First-principles data

We ran DFT (r2SCAN) on orthorhombic Ni7CoB4 (space group Amm2, #38) and found that its magnetization M is 0.1 μB per atom. We ran PET-OMat-S (machine-learned potential) on tetragonal Zn2Au4FeMn (space group P4/mmm, #123) and found that its heat of formation is -0.1 eV/atom. We ran hybrid DFT (HSE06) on rhombohedral CuTePSe (space group R3m, #160) and found that its calculated minimum vertical band gap is 0.293 eV. When monoclinic TiSeS4 (space group P2/m, #10) (cell parameters taken from ZrSeS4) is calculated with rev-vdW-DF2, the bulk elastic modulus is 22 GPa. We ran hybrid DFT (HSE06) on orthorhombic Ag4NiMgSi2S8 (space group Amm2, #38) (remark: doubtful) and found that its calculated electronic band gap is 1.4 eV. When RhAlCu2 (space group Pmm2) (-3% biaxial strain in the (001) plane) is calculated with hybrid DFT (HSE06), the density of states within about 0.2 eV of the Fermi energy is 0.295 states/eV per atom, the strain-induced change in total energy is 22.45 meV per atom and the mean in-plane stress (negative in compression) is -9.187 GPa. When triclinic Bi2SnIn5AsTe (space group P1, #1) is calculated with DFT (r2SCAN), the average volume per atom is 36 Å³/atom. We ran HSE06+D3 on orthorhombic elemental bromine (space group Fmmm, #69) and found that its calculated electronic band gap is 1.8 eV. We ran DFT (PBEsol) on hexagonal vanadium(II) selenide (space group P63/mmc, #194) (remark: not the ground state) and found that its magnetization M is 1.0 μB per atom. We ran hybrid DFT (HSE06) on W4Mo3 (space group R-3m) (+2.4% biaxial strain in the (0001) plane, other dimensions held) and found that its density of states within about 0.2 eV of the Fermi energy is 0.377 states/eV per atom, its strain-induced change in total energy is 38.72 meV per atom and its mean in-plane stress (negative in compression) is 15.50 GPa. When monoclinic CuAg6 (space group C2/m, #12) (+1.8% shear deformation between [100] and [010]) is calculated with DFT (r2SCAN), the calculated electronic band gap is 0.0 eV. When VGe2 (space group P6222) is calculated with DFT (PBEsol) (remark: doubtful: two programs disagree under PBEsol), the extinction coefficient κ (λ = 589 nm) is 2.653.